G-phase Ta6Fe16Si7 by r²SCAN -> V_zz(Ta) 7.23 ×10²¹ V/m², EFG asymmetry parameter η at the Ta site 0.00, Ta NQCC (absolute value) 555 MHz, highest ν_NQR(Ta) 119 MHz